{"formula": "Ti3Fe3AsP2", "sg": "P-62m, #189", "xc": "optB88-vdW", "remark": "doubtful: it includes the strain energy of another functional's geometry", "mixing enthalpy with respect to P-62m TiFeP and P-62m TiFeAs [meV/atom]": 18.81}